BaZrTe3 (Cmmm, orthorhombic); MACE-MPA-0 (machine-learned potential); volume: 35.5 Å³ per atom
InGaF6 (R-3); LDA; volume: 11.9 Å³ per atom
ScFeO3 (Amm2); r²SCAN (remark: not the ground state); volume: 12.9 Å³ per atom
CaCd4Zn2 (I4/mmm, tetragonal); MACE-MPA-0 (machine-learned potential); volume: 21.7 Å³ per atom
Ru3Ir2Ag (P3m1, trigonal); optB88-vdW; volume: 14.7 Å³ per atom
orthorhombic Cu3Ge, -1.5% uniaxial strain along [001]; HSE06; volume: 12.7 Å³ per atom
KBaSb (P63/mmc, hexagonal); r²SCAN; volume: 39.1 Å³ per atom
HgZn3S3Te (R3m, rhombohedral), +0.8% uniaxial strain along [1-100]; r2SCANh+SOC; volume: 23.0 Å³ per atom
Hf4ZrN4 (I4/m); SevenNet-l3i5 (machine-learned potential); volume: 13.1 Å³ per atom
Pb2CdSn2S5 (R-3m, rhombohedral); r2SCANh; volume: 24.4 Å³ per atom
Au5Pt (P4/mmm); r²SCAN; volume: 17.1 Å³ per atom
VRuAuZn (F-43m, cubic); BLYP; volume: 15.6 Å³ per atom